DFT results

* Sn at the coincidence interface of Al(111) with Al2-terminated α-Al2O3(0001), 1 solute per 0.83 nm², 3:1 surface unit cell match, twist angle 30°, Al2O3 strain 2.8% and 2.8%: DFT (r2SCAN) (remark: not checked against measurements; an idealized interface, with no sites tried inside the Al2O3; the interface's composition is only metastable; the fracture surfaces are metastable; the host has moments that may be an artifact; the conductor would break within itself first) E_seg,FS (solute, bulk Al substitutional site to Al2O3 fracture surface, negative if bound) -1.56 eV
* Bi at the Σ7 (321)[-111] symmetric tilt grain boundary in fcc Al, one solute atom per 1.19 nm²: DFT (r2SCAN) (remark: not checked against measurements) free-surface segregation energy, ΔE_seg^FS, relative to substitutional solute in bulk Al, for the lowest-energy site on either fracture surface (negative = segregation favored) -2.63 eV